{"formula": "tetragonal NbNi4", "sg": "I4/m", "xc": "PET-OMat-S (machine-learned potential)", "shear modulus (Hill average) [GPa]": 68.67, "Young's modulus (Hill average) [GPa]": 184.8, "elastic constant C11 [GPa]": 276.1, "elastic constant C12 [GPa]": 146.8, "elastic constant C13 [GPa]": 173.7, "elastic constant C33 [GPa]": 259.1}